Computed values

Pb2TiO4 (P42/mbc) by r2SCAN with independent particles and HSE06's gap, at long wavelengths => long-wavelength birefringence in the independent-particle approximation 0.024, index of refraction n(λ → ∞) at the independent-particle level 2.38